{"compound": "aqueous species As(C4H3O6)(OH)⁻", "system": "trigonal pyramidal, singlet, ligand bound by 1 alcohol O and 1 carboxyl O, protonated at alcohol O; ligand, in any protonation state: L-tartrate", "method": "B3LYP-D4/C-PCM with 12 explicit outer waters", "average As–O_alc distance [Å]": 1.829, "⟨r(As–O_carboxyl)⟩ [Å]": 1.909, "d_avg(As–OH) [Å]": 1.784, "total number of HBs donated to the outer solvating waters": 0.00, "count of accepted hydrogen bonds from outer-sphere water": 7}